Computed values

| Formula | System | Theory | Remark | Result |
|---|---|---|---|---|
| the reaction Hf(N(CH3)2)(NH)* → Hf(N(CH3)2)* + NH* on Hf/N-terminated HfN(100) | - | harmonic transition-state theory on r2SCAN+rVV10//rev-vdW-DF2 | the same calculation in rev-vdW-DF2 missed its lab check on barriers; the program warned about an electronic state | log10 of the forward rate constant in s⁻¹ (200 °C) -13.6; log10 of the forward rate constant in s⁻¹ (300 °C) -9.0; log10 of the forward rate constant in s⁻¹ (400 °C) -5.7; log10 of the backward rate constant in s⁻¹ (300 °C, per site at unit coverages) 10.2 |
| cyclo[CH(SiCl2)CHCHCHCH](ad) → C5H5(ad) + SiCl2(ad) step on the Si termination of C49-TiSi2(021) (unit cell with a < c < b) | - | harmonic transition-state theory on optB88-vdW//rev-vdW-DF2 | the same calculation in rev-vdW-DF2 missed its lab check on barriers | log10 of the forward rate constant in s⁻¹ (200 °C) 7.3; log10 of the forward rate constant in s⁻¹ (300 °C) 8.4; log10 of the forward rate constant in s⁻¹ (400 °C) 9.2; log10 of the backward rate constant in s⁻¹ (300 °C, per site at unit coverages) 7.3 |
| reaction Cu(acac)* + O* → Cu(CH3C(O)CHC(CH2)O)* + OH* on Cu(111) | acac: acetylacetonate | harmonic transition-state theory on rev-vdW-DF2 | this method missed its lab check on barriers | log10 of the forward rate constant in s⁻¹ (200 °C, per site at unit coverages) 6.4; log10 of the forward rate constant in s⁻¹ (300 °C, per site at unit coverages) 7.3; log10 of the forward rate constant in s⁻¹ (400 °C, per site at unit coverages) 7.9; log10 of the backward rate constant in s⁻¹ (300 °C, per site at unit coverages) 8.0 |
| reaction Mo(EtCp)* + H* → Mo* + EtCpH* on Mo(110) | EtCpH: 1-ethylcyclopentadiene | harmonic transition-state theory on rev-vdW-DF2 | this method missed its lab check on barriers; the saddle is only one stage's, and another may be higher; DFT didn't follow the whole path | log10 of the forward rate constant in s⁻¹ (200 °C, per site at unit coverages) -8.2; log10 of the forward rate constant in s⁻¹ (300 °C, per site at unit coverages) -4.5; log10 of the forward rate constant in s⁻¹ (400 °C, per site at unit coverages) -1.9; log10 of the backward rate constant in s⁻¹ (300 °C, per site at unit coverages) 2.9 |
| reaction of adsorbed Ti(NH2)Br2 to give adsorbed Ti(HBr)(NH)Br on a slab of TiN(100) terminated by N/Ti | - | harmonic transition-state theory on optB88-vdW//rev-vdW-DF2 | the same calculation in rev-vdW-DF2 missed its lab check on barriers; probably too high; only an estimate, as no saddle converged | log10 of the forward rate constant in s⁻¹ (200 °C) -14.8; log10 of the forward rate constant in s⁻¹ (300 °C) -9.6; log10 of the forward rate constant in s⁻¹ (400 °C) -6.0; log10 of the backward rate constant in s⁻¹ (300 °C) 9.3 |
| surface reaction AlH(CH3)2Cl(ads) + TiCl3(ads) → Al(CH3)2Cl(ads) + TiHCl3(ads) on Al-terminated Al3Ti(110) | - | harmonic transition-state theory on r2SCAN+rVV10//rev-vdW-DF2 | the same calculation in rev-vdW-DF2 missed its lab check on barriers; may include the slab's own magnetism; further bonds break past the saddle | log10 of the forward rate constant in s⁻¹ (200 °C, per site at unit coverages) 5.4; log10 of the forward rate constant in s⁻¹ (300 °C, per site at unit coverages) 6.8; log10 of the forward rate constant in s⁻¹ (400 °C, per site at unit coverages) 7.7 |
| *PH3 → *PH2 + *H on the Al/Co-terminated CoAl(110) facet | - | harmonic transition-state theory on r2SCAN+rVV10//rev-vdW-DF2 | the same calculation in rev-vdW-DF2 missed its lab check on barriers; the saddle is mainly another motion than the bond's breaking; the slab's lower magnetic state isn't used | log10 of the forward rate constant in s⁻¹ (200 °C) 11.5; log10 of the forward rate constant in s⁻¹ (300 °C) 11.5; log10 of the forward rate constant in s⁻¹ (400 °C) 11.6; log10 of the backward rate constant in s⁻¹ (300 °C, per site at unit coverages) 1.0; log10 of the reaction probability per collision from the gas (300 °C) 0.0 |
| loss of one H atom from adsorbed CH3CH2C to the Ru(0001) surface, leaving CH3CHC* and H* | - | harmonic transition-state theory on r2SCAN+rVV10//rev-vdW-DF2 | the same calculation in rev-vdW-DF2 missed its lab check on barriers | log10 of the forward rate constant in s⁻¹ (200 °C) 10.6; log10 of the forward rate constant in s⁻¹ (300 °C) 10.9; log10 of the forward rate constant in s⁻¹ (400 °C) 11.2; log10 of the backward rate constant in s⁻¹ (300 °C, per site at unit coverages) 7.8 |
| reaction Al(C2H5)(Cp)* → Al(C2H5)* + (Cp)* on Al-terminated θ-CuAl2(001) | - | harmonic transition-state theory on r2SCAN+rVV10//rev-vdW-DF2 | the same calculation in rev-vdW-DF2 missed its lab check on barriers; a bond is so stretched that an adsorbate may be little more than its pieces; the saddle has no imaginary mode on a rigid slab | log10 of the forward rate constant in s⁻¹ (200 °C) 11.9; log10 of the forward rate constant in s⁻¹ (300 °C) 12.0; log10 of the forward rate constant in s⁻¹ (400 °C) 12.1 |
| loss of one H atom from adsorbed CH3CH2OH to the Ni(111) surface, leaving CH2CH2OH* and H* | - | harmonic transition-state theory on optB88-vdW//rev-vdW-DF2 | the same calculation in rev-vdW-DF2 missed its lab check on barriers | log10 of the forward rate constant in s⁻¹ (200 °C) 4.1; log10 of the forward rate constant in s⁻¹ (300 °C) 5.4; log10 of the forward rate constant in s⁻¹ (400 °C) 6.4; log10 of the backward rate constant in s⁻¹ (300 °C, per site at unit coverages) 7.3; log10 of the reaction probability per collision from the gas (300 °C) -4.8 |
| surface reaction RuF5(ads) + AlCl2(ads) → RuF4(ads) + AlCl2F(ads) on Al-terminated RuAl(100) | - | harmonic transition-state theory on r2SCAN+rVV10//rev-vdW-DF2 | the same calculation in rev-vdW-DF2 missed its lab check on barriers | log10 of the forward rate constant in s⁻¹ (200 °C, per site at unit coverages) 5.5; log10 of the forward rate constant in s⁻¹ (300 °C, per site at unit coverages) 6.8; log10 of the forward rate constant in s⁻¹ (400 °C, per site at unit coverages) 7.8; log10 of the backward rate constant in s⁻¹ (300 °C, per site at unit coverages) -17.5 |
| the reaction Ni(tmeda)(C2H5)Cl* + H* → Ni(tmeda)Cl* + C2H6* on Al/Ni-terminated NiAl(110) | tmeda: tetramethylethylenediamine | harmonic transition-state theory on optB88-vdW//rev-vdW-DF2 | the same calculation in rev-vdW-DF2 missed its lab check on barriers; further bonds break past the saddle | log10 of the forward rate constant in s⁻¹ (200 °C, per site at unit coverages) 5.2; log10 of the forward rate constant in s⁻¹ (300 °C, per site at unit coverages) 6.6; log10 of the forward rate constant in s⁻¹ (400 °C, per site at unit coverages) 7.7; log10 of the backward rate constant in s⁻¹ (300 °C, per site at unit coverages) -7.6 |
| CH2CN* → CH2* + CN* on Ni-terminated δ-Ni2Si(100) (lattice parameters b < a < c) | - | harmonic transition-state theory on rev-vdW-DF2 | this method missed its lab check on barriers | log10 of the forward rate constant in s⁻¹ (200 °C) 1.8; log10 of the forward rate constant in s⁻¹ (300 °C) 3.6; log10 of the forward rate constant in s⁻¹ (400 °C) 4.9; log10 of the backward rate constant in s⁻¹ (300 °C, per site at unit coverages) 6.5 |
| reaction Ni(tmeda)Cl2* + H* → Ni(tmeda)Cl* + HCl* on Si-terminated NiSi2(111) | tmeda: tetramethylethylenediamine | harmonic transition-state theory on RPBE//rev-vdW-DF2 | a lower path, on which other bonds change too, may exist; only an estimate, as no saddle converged; further bonds break past the saddle | log10 of the forward rate constant in s⁻¹ (200 °C, per site at unit coverages) 4.2; log10 of the forward rate constant in s⁻¹ (300 °C, per site at unit coverages) 5.9; log10 of the forward rate constant in s⁻¹ (400 °C, per site at unit coverages) 7.0; log10 of the backward rate constant in s⁻¹ (300 °C, per site at unit coverages) 3.1 |
| reaction HCl* + O* → OH* + Cl* on Si-terminated hexagonal MoSi2(10-11) | - | harmonic transition-state theory on rev-vdW-DF2 | this method missed its lab check on barriers | log10 of the forward rate constant in s⁻¹ (200 °C, per site at unit coverages) 8.7; log10 of the forward rate constant in s⁻¹ (300 °C, per site at unit coverages) 9.1; log10 of the forward rate constant in s⁻¹ (400 °C, per site at unit coverages) 9.4; log10 of the backward rate constant in s⁻¹ (300 °C, per site at unit coverages) 1.1 |
| the reaction N2* → 2 N* on Mo/N-terminated β-Mo2N(001) | - | harmonic transition-state theory on optB88-vdW//rev-vdW-DF2 | the same calculation in rev-vdW-DF2 missed its lab check on barriers; the barrier may be too low, as DFT didn't follow the whole path | log10 of the forward rate constant in s⁻¹ (200 °C) -1.2; log10 of the forward rate constant in s⁻¹ (300 °C) 1.4; log10 of the forward rate constant in s⁻¹ (400 °C) 3.2; log10 of the backward rate constant in s⁻¹ (300 °C, per site at unit coverages) -9.9; log10 of the reaction probability per collision from the gas (300 °C) -3.7 |
| reaction Al(acac)* → Al* + acac* on Al/Sc-terminated Al3Sc(111) | acac: acetylacetonate | harmonic transition-state theory on rev-vdW-DF2 | this method missed its lab check on barriers; DFT didn't follow the whole path | log10 of the forward rate constant in s⁻¹ (200 °C) 4.0; log10 of the forward rate constant in s⁻¹ (300 °C) 5.3; log10 of the forward rate constant in s⁻¹ (400 °C) 6.2; log10 of the backward rate constant in s⁻¹ (300 °C, per site at unit coverages) 4.6 |
| surface reaction W(CH3)2_ads + H_ads → W(CH3)_ads + CH4_ads on Si-terminated tetragonal WSi2(112) | - | harmonic transition-state theory on RPBE//rev-vdW-DF2 | a much lower path may exist | log10 of the forward rate constant in s⁻¹ (200 °C, per site at unit coverages) 1.1; log10 of the forward rate constant in s⁻¹ (300 °C, per site at unit coverages) 3.4; log10 of the forward rate constant in s⁻¹ (400 °C, per site at unit coverages) 5.0; log10 of the backward rate constant in s⁻¹ (300 °C, per site at unit coverages) -1.3 |
| NH2* + O* → NH* + OH* on the N-terminated ε-TaN(10-11) surface | - | harmonic transition-state theory on r2SCAN+rVV10//rev-vdW-DF2 | the same calculation in rev-vdW-DF2 missed its lab check on barriers; the barrier may be too low, as DFT didn't follow the whole path; a much lower path may exist | log10 of the forward rate constant in s⁻¹ (200 °C, per site at unit coverages) -0.7; log10 of the forward rate constant in s⁻¹ (300 °C, per site at unit coverages) 1.6; log10 of the forward rate constant in s⁻¹ (400 °C, per site at unit coverages) 3.3; log10 of the backward rate constant in s⁻¹ (300 °C, per site at unit coverages) 5.3 |
| Ir(C2H4)* → Ir* + C2H4* on Ir(111) with 3.9 preadsorbed I atoms per nm² | cell cross-section 1.03 nm^2 | harmonic transition-state theory on RPBE//rev-vdW-DF2 | DFT didn't follow the whole path | log10 of the forward rate constant in s⁻¹ (200 °C) -3.8; log10 of the forward rate constant in s⁻¹ (300 °C) -1.0; log10 of the forward rate constant in s⁻¹ (400 °C) 0.9; log10 of the backward rate constant in s⁻¹ (300 °C, per site at unit coverages) 6.6 |
| reaction Rh(acac)3* → Rh(CH3C(O)CHC(CH2)O)(acac)2* + H* on Rh(111) precovered with 15.9 Si per nm² | 1.57 nm² cell, acac: acetylacetonate | harmonic transition-state theory on rev-vdW-DF2 | this method missed its lab check on clean surfaces' barriers | log10 of the forward rate constant in s⁻¹ (200 °C) -4.1; log10 of the forward rate constant in s⁻¹ (300 °C) -1.4; log10 of the forward rate constant in s⁻¹ (400 °C) 0.5; log10 of the backward rate constant in s⁻¹ (300 °C, per site at unit coverages) -11.3; log10 of the reaction probability per collision from the gas (300 °C) -15.0 |
| the reaction TiBr4* + SiCl3* → TiBr3* + SiBrCl3* on Si-terminated TiSi(210) (axes b < c < a) | - | harmonic transition-state theory on optB88-vdW//rev-vdW-DF2 | the same calculation in rev-vdW-DF2 missed its lab check on barriers; close to its periodic image, so may depend on the cell's size; a lower path, on which other bonds change too, may exist; the barrier may be too low, as DFT didn't follow the whole path | log10 of the forward rate constant in s⁻¹ (200 °C, per site at unit coverages) -6.4; log10 of the forward rate constant in s⁻¹ (300 °C, per site at unit coverages) -3.2; log10 of the forward rate constant in s⁻¹ (400 °C, per site at unit coverages) -1.0; log10 of the backward rate constant in s⁻¹ (300 °C, per site at unit coverages) 9.2 |
| the reaction Al(CH3CH(CH2)CH3)2Br* → Al(CH3CH(CH2)CH3)2* + Br* on Al-terminated γ-TiAl(110) | - | harmonic transition-state theory on RPBE//rev-vdW-DF2 | - | log10 of the forward rate constant in s⁻¹ (200 °C) 11.5; log10 of the forward rate constant in s⁻¹ (300 °C) 11.7; log10 of the forward rate constant in s⁻¹ (400 °C) 11.8; log10 of the backward rate constant in s⁻¹ (300 °C, per site at unit coverages) 10.8; log10 of the reaction probability per collision from the gas (300 °C) -6.9 |
| reaction CpH* → (Cp)* + H* on Si-terminated PtSi(011) (axes b < a < c) | - | harmonic transition-state theory on r2SCAN+rVV10//rev-vdW-DF2 | the same calculation in rev-vdW-DF2 missed its lab check on barriers; a much lower path may exist | log10 of the forward rate constant in s⁻¹ (200 °C) -1.7; log10 of the forward rate constant in s⁻¹ (300 °C) 1.0; log10 of the forward rate constant in s⁻¹ (400 °C) 2.9; log10 of the backward rate constant in s⁻¹ (300 °C, per site at unit coverages) 2.1; log10 of the reaction probability per collision from the gas (300 °C) 0.0 |
| reaction HCN* → CH* + N* on Si-terminated ZrSi2(021) (axes c < a < b) | - | harmonic transition-state theory on RPBE//rev-vdW-DF2 | - | log10 of the forward rate constant in s⁻¹ (200 °C) 1.3; log10 of the forward rate constant in s⁻¹ (300 °C) 3.4; log10 of the forward rate constant in s⁻¹ (400 °C) 4.9; log10 of the backward rate constant in s⁻¹ (300 °C, per site at unit coverages) -7.1; log10 of the reaction probability per collision from the gas (300 °C) -5.9 |
| splitting of surface-bound Al(CH3CH(CH2)CH3)2(Me-amd) into the adsorbates Al(CH3CH(CH2)CH3)2 and Me-amd on IrAl(110) terminated by a mixed Al–Ir layer | Me-amd: N,N'-dimethylacetamidinate | harmonic transition-state theory on rev-vdW-DF2 | this method missed its lab check on barriers; the saddle has no imaginary mode on a rigid slab | log10 of the forward rate constant in s⁻¹ (200 °C) 12.1; log10 of the forward rate constant in s⁻¹ (300 °C) 12.4; log10 of the forward rate constant in s⁻¹ (400 °C) 12.5; log10 of the backward rate constant in s⁻¹ (300 °C, per site at unit coverages) 9.2; log10 of the reaction probability per collision from the gas (300 °C) 0.0 |
| the reaction CHCHCHCHC* → CHCHCCHC* + H* on Co(0001) | - | harmonic transition-state theory on r2SCAN+rVV10//rev-vdW-DF2 | the same calculation in rev-vdW-DF2 missed its lab check on barriers; its magnetic state may differ from rev-vdW-DF2's | log10 of the forward rate constant in s⁻¹ (200 °C) 7.5; log10 of the forward rate constant in s⁻¹ (300 °C) 8.5; log10 of the forward rate constant in s⁻¹ (400 °C) 9.2; log10 of the backward rate constant in s⁻¹ (300 °C, per site at unit coverages) 8.5 |
| reaction SiHN(C(CH3)(NCH(CH3)2))(CH(CH3)2)* → iPr-amd* + SiH* on Ni/Si-terminated NiSi(010) (axes b < a < c) | iPr-amd: N,N'-diisopropylacetamidinate | harmonic transition-state theory on rev-vdW-DF2 | this method missed its lab check on barriers | log10 of the forward rate constant in s⁻¹ (200 °C) 11.2; log10 of the forward rate constant in s⁻¹ (300 °C) 11.5; log10 of the forward rate constant in s⁻¹ (400 °C) 11.8; log10 of the backward rate constant in s⁻¹ (300 °C, per site at unit coverages) 5.1 |
| surface reaction CoH(PF3)2_ads → CoH(PF3)_ads + PF3_ads at the Co/Si-terminated (100) surface of CoSi | - | harmonic transition-state theory on rev-vdW-DF2 | this method missed its lab check on barriers | log10 of the forward rate constant in s⁻¹ (200 °C) 4.2; log10 of the forward rate constant in s⁻¹ (300 °C) 5.6; log10 of the forward rate constant in s⁻¹ (400 °C) 6.7; log10 of the backward rate constant in s⁻¹ (300 °C, per site at unit coverages) 2.8 |